| formula | space group | system | theory | remark | result |
|---|---|---|---|---|---|
| YSc2N | R-3m | neutral Y vacancy, 36-atom cell, from the pure elements | DFT (LDA) | doubtful: it includes the strain energy of another functional's geometry | E_form 1.3 eV |
| La3Rh8Sr | R3m | neutral La monovacancy (next to 4 La and 12 Rh), 36-atom cell, from the pure elements | BEEF-vdW | doubtful: it includes the strain energy of another functional's geometry | E_form 2.7 eV |
| Au2InNi | I4/mmm | (100) surface, 6.1 Å film | DFT-r2SCAN | - | WF 4.8 eV |
| ordered Cd0.25Zn0.75Se0.25Te0.75 | R3m | Ga replacing Cd, 1 in 4 | DFT-HSE06 | - | theoretical largest gap near E_F 0.913 eV; theoretical HOMO-LUMO gap 0.000 eV |
| CdZn3Se4 | P-4m2 | Sb substituting for Se (next to 4 Zn), 1 in 16 | DFT-r2SCAN | - | energy of substitution 2.6 eV |
| MnPtSe4 | C2/m | sheet, 1 layer | r2SCAN+rVV10 | not the ground state | cleavage energy E_cl 0.3 J m-2 |
| As2CdCu5S6Se2 | P1 | close pair | DFT-r2SCAN | - | DOS near E_F (about ±0.4 eV) 0.297 states/eV per atom |
| CoHfSi3 | Cmmm | - | DFT-HSE06 | - | DOS near E_F (about ±0.2 eV) 0.206 states/eV per atom |
| rutile magnesium fluoride | - | (110) surface, 16.4 Å film | DFT-r2SCAN | - | E_vac − E_CBM 2.4 eV |
| Co2YZn | R3m | (11-20) surface, 4.0 Å film | DFT-PBEsol | - | mean nearest-neighbor separation 2.370 Å; slab thickness d between the centres of the outermost atoms 2.717 Å; separation of the closest pair of atoms 2.132 Å |
| As6Ga3In4P | P1 | neutral As interstitial, 28-atom cell | DFT-HSE06 | doubtful: a missing or small moment may come from starting with too little spin, or none | theoretical HOMO-LUMO gap 0.000 eV; net μ_spin per cell 0.000 Bohr magnetons; largest local magnetic moment (spin contribution) 0.000 Bohr magnetons |
| BaSr2Zn | - | (110) slab, about 8 Å thick (on the ordered crystal's own axes), with La for the outermost Ba | N12 | - | DOS near E_F (about ±0.2 eV) 1.351 states/eV per atom |
| orthorhombic copper germanium selenide | - | - | MGGAC | - | DOS near E_F (about ±0.4 eV) 0.138 states/eV per atom |
| CrO5P | P4/n | - | r2SCAN+rVV10 | doubtful | CBM effective mass 2.32 mₑ |
| PPtS | P2_13 | (001) surface, 5.8 Å film | r2SCAN+D3(BJ) | - | DOS near E_F (about ±0.2 eV) 0.369 states/eV per atom |
| Cs2GeSe4 | C2/m | Ba substituting for Cs (site 2 of 2), 1 in 12 | DFT-HSE06 | - | theoretical largest gap near E_F 1.994 eV; theoretical HOMO-LUMO gap 0.000 eV |
| In2MgSr2 | P4/mbm | Sn replacing In, 1 in 12 | DFT-PBEsol | - | energy of substitution -0.6 eV |
| O9ReW2 | Cmmm | neutral Re antisite on the W site, 24-atom cell | DFT-PBEsol | - | DOS near E_F (about ±0.4 eV) 0.267 states/eV per atom |
| CaAgAsO4 | Cmcm | neutral O vacancy (site 2 of 2), 28-atom cell, from the pure elements | DFT-HSE06 | - | E_form 3.0 eV |
| ordered Mg0.75Zn0.25O | C2/c | - | mBEEF | - | theoretical largest gap near E_F 4.182 eV; theoretical HOMO-LUMO gap 4.182 eV |
| AuMgPtSc | F-43m | - | r2SCAN+SOC | - | DOS near E_F (about ±0.2 eV) 0.445 states/eV per atom; Fermi velocity averaged over the Fermi surface 7.780 10⁵ m/s |
| ordered AgGaS0.5Se1.5 | C2 | Al replacing Ga, 1 in 8 | DFT-PBEsol | - | energy of substitution -0.7 eV |
| BeCd2SeTe2 | Imm2 | - | mBJ | - | theoretical largest gap near E_F 1.814 eV; theoretical HOMO-LUMO gap 1.814 eV |
| PtSnTa2Se8 | P3m1 | neutral Ta vacancy (site 1 of 2), 36-atom cell | DFT (LDA) | - | DOS near E_F (about ±0.4 eV) 0.362 states/eV per atom |
| In7GaP5As3 | P3m1 | neutral P vacancy (site 2 of 5), 48-atom cell | M05 | - | largest local magnetic moment (spin contribution) 0.080 Bohr magnetons |
| Pd2Ag7 | P-62m | In substituting for Ag (13-fold site), 1 in 21 | DFT-HSE06 | - | DOS near E_F (about ±0.4 eV) 0.264 states/eV per atom |
| CuGa3In | P2_1/m | (010) surface, 5.8 Å film | DFT-PBEsol | - | theoretical band gap 0.0 eV |
| CuH2Rb | Fd-3m | - | DFT-r2SCAN | - | E_form -0.1 eV per atom |
| H10MgO10P2 | P-1 | Sb replacing P, 1 in 4 | HSE06+D3 | - | theoretical largest gap near E_F 5.521 eV; theoretical HOMO-LUMO gap 5.521 eV |
| Cs2CaCl2I2 | I4/mmm | (100) surface, 10.8 Å film | HSE03 | - | theoretical E_g (direct) 4.545 eV |
| CaCs2F6Mn | Fm-3m | neutral Cs monovacancy, 30-atom cell, from the pure elements | DFT (LDA) | doubtful: it includes the strain energy of another functional's geometry | E_form 4.0 eV |
| HfSe8TaTi2 | Cm | nanosheet, 1 layer | HSE06+D3(BJ) | - | DOS near E_F (about ±0.2 eV) 0.283 states/eV per atom |